Crystal & Space group & System & Theory & Remark & As 3d XPS chemical shift relative to the defect-free host [eV] \\
\hline
zinc-blende GaAs & #216 & Hf$_\text{Ga}$, charge +1, atom: As with 3 Ga at 2.48 Å and 1 Hf at 2.57 Å, 2.6 Å from the defect & HSE06 ΔSCF on r2SCAN geometries & such values missed their lab check; one k-point can split like atoms by about 0.3 eV & 0.14 \\